First-principles data

Formula, Symmetry, Case, Theory, Result
double perovskite La2FeCrO6, P21/c, -, r²SCAN+U, shear modulus 91 GPa; Young's modulus 234 GPa
K2Zn3O4, C2/c, (20-1) facet, DFT (r2SCAN), surface energy 0.67 J/m²